Simulation summary

At the hybrid DFT (HSE06) level, ZrSnO$_{4}$ [Cmmm, No. 65] (temperature: 300) shows a phonon thermal conductivity along c at 300 K from Boltzmann transport calculations with the HSE06 hybrid functional of 40.75 W/(m·K). At the DFT (r2SCAN) level, Zr$_{2}$MoTc$_{3}$ [P6$_{3}$/mmc, No. 194] shows a bulk modulus of 218 GPa.